{"compound": "hexagonal Ag4BaMg6", "space_group": "P-6m2, hexagonal", "method": "vdW-DF-cx", "ΔH_f [eV/atom]": -0.19}
{"compound": "tetragonal Al5IrTi4", "space_group": "P4/mmm, tetragonal", "method": "HSE06", "remark": "doubtful: it includes the strain energy of another functional's geometry", "ΔH_f [eV/atom]": -0.59}
{"compound": "monoclinic Bi4SnTe4", "space_group": "C2/m, monoclinic", "method": "r²SCAN", "ΔH_f [eV/atom]": -0.14}
{"compound": "hexagonal CoLuPb", "space_group": "P6_3/mmc, hexagonal", "method": "PBEsol", "ΔH_f [eV/atom]": -0.20}